Task: estimate the r2SCAN result for LaYRe2CSi2 [Cm].
Answer: density 8.735 g/cc, average nearest-neighbor distance 2.303 Å, lattice parameter along the a axis 11.15 Å, lattice parameter b 4.074 Å, length of lattice vector c 7.142 Å and angle between the a and c axes of the conventional cell 128.5 °

Q: What does PBEsol give for orthorhombic Th4N2As2SO [C222]?
A: The strong optical absorption onset E_onset at 10 μm⁻¹ is 1.143 eV, the reflectivity at 589 nm is 40.01 %, the refractive index at a wavelength of 589 nm is 4.215, the extinction coefficient at 589 nm is 0.953, the refractive index at a wavelength of 193 nm is 1.498 and the extinction coefficient at 193 nm is 1.781.

Q: What does HISS give for tetragonal calcium silver bismuth antimonide Ca2Ag8BiSb [P-4m2] ([100], [001] shear strain component = +4.5%)?
A: The electronic density of states near the Fermi level (within about 0.4 eV) is 0.305 states/eV per atom.

Task: estimate the r2SCAN result for MgCu2SnTe4 [I-42m].
Answer: E_f -0.39 eV/atom

Q: What does PBEsol give for hexagonal Mg-Ir-Pd-In compound Mg4IrPdIn2 [P-6m2]?
A: The E_f is -0.36 eV/atom.

Q: What does r2SCAN+D4 give for tetragonal NaHSe [P4/nmm]?
A: The electron band mass is 0.40 m₀.

Task: estimate the MACE-MPA-0 (machine-learned potential) result for Y2NiAl4Si2 [I4/mmm].
Answer: bulk elastic modulus 93 GPa

Task: estimate the OFR2 result for cubic V-Co-Pd compound V6CoPd [Pm-3].
Answer: electronic density of states near the Fermi level (within about 0.2 eV) 1.305 states/eV per atom

Q: What does HSE03 give for orthorhombic Fe-Au-In compound FeAu2In [Pmmm]?
A: The electronic density of states near the Fermi level (within about 0.4 eV) is 0.318 states/eV per atom and the maximum local spin moment is 3.338 μB.

Task: estimate the PBEsol+DMFT result for Co [P4132] (-1.2% biaxial strain in the (001) plane).
Answer: maximum dynamically screened moment of a d shell in the paramagnetic state 0.791 μB, instantaneous d-shell moment (maximum over sites) 1.623 μB and quasi-particle mass in units of the bare band mass 2.107

Task: estimate the MACE-MPA-0 (machine-learned potential) result for Ti3MoCo2 [P-3m1].
Answer: G_Hill 63.71 GPa, modulus of elasticity (Hill average) 171.2 GPa, elastic stiffness constant C11 263.2 GPa, elastic stiffness constant C12 138.8 GPa, elastic stiffness constant C13 142.6 GPa and elastic stiffness constant C33 265.5 GPa

Q: What does PET-OMat-S (machine-learned potential) give for In2Al2PSb3 [P-4m2]?
A: The G_Hill is 25.21 GPa, the modulus of elasticity (Hill average) is 64.34 GPa, the elastic stiffness constant C11 is 88.52 GPa, the elastic stiffness constant C12 is 20.15 GPa, the elastic stiffness constant C13 is 36.13 GPa and the elastic stiffness constant C33 is 69.67 GPa.

Task: estimate the SevenNet-l3i5 (machine-learned potential) result for cubic Mo-Co-Rh compound Mo4CoRh [F-43m].
Answer: volume per atom 15.9 Å³ per atom

Q: What does r2SCAN give for tetragonal Ti-Fe-Pd-Bi compound Ti2FePdBi2 [I-42d] (at p = 2.5 GPa)?
A: The volume per atom is 19.1 Å³ per atom.

Q: What does LDA give for orthorhombic CuAg2PS4 [Ama2] (remark: doubtful: it includes the strain energy of another functional's geometry)?
A: The E_f is -0.25 eV/atom.

Task: estimate the GLLB-SC result for urea (CH4N2O) (at p = 2 GPa).
Answer: electron band mass 2.78 m₀

Task: estimate the OFR2 result for cubic neptunium phosphide NpP [Fm-3m].
Answer: volume per atom 22.1 Å³ per atom

Task: estimate the PBEsol result for YTi2Al4 [I4/mmm].
Answer: electronic density of states near the Fermi level (within about 0.2 eV) 1.035 states/eV per atom

Task: estimate the LAK result for orthorhombic Ti-Pt-Al compound TiPt3Al5 [Imm2] (remark: doubtful: it includes the strain energy of another functional's geometry).
Answer: E_f -0.90 eV/atom

Task: estimate the PET-MAD-S 1.6 (machine-learned potential) result for Ta3WS6 [R3] (+2.4% uniaxial strain along [11-20]).
Answer: volume per atom 17.6 Å³ per atom

Q: What does HSE06 give for tetragonal Be2Hg2S3Te [P4mm]?
A: The electronic density of states near the Fermi level (within about 0.2 eV) is 0.184 states/eV per atom.

Q: What does PET-MAD-S 1.6 (machine-learned potential) give for rhombohedral TiNbCSi [R3m]?
A: The elastic stiffness constant C44 is 116.5 GPa, the Poisson's ratio from the Hill-averaged bulk and shear moduli is 0.249, the longitudinal wave velocity of the polycrystalline aggregate is 7.470 km s⁻¹, the aggregate shear-wave velocity V_S is 4.319 km s⁻¹ and the Debye temperature Θ_D from the average sound velocity is 600.1 K.

Task: estimate the PBEsol result for cubic strontium tantalum oxide Sr6TaO8 [Fm-3m].
Answer: E_f -2.85 eV/atom

Task: estimate the HSE06 result for monoclinic aluminum titanium oxide Al2Ti2O7 [C2/m].
Answer: density 3.474 g/cc, average nearest-neighbor distance 1.811 Å, lattice parameter along the a axis 6.176 Å, lattice parameter b 8.164 Å, length of lattice vector c 5.100 Å and angle between the a and c axes of the conventional cell 103.4 °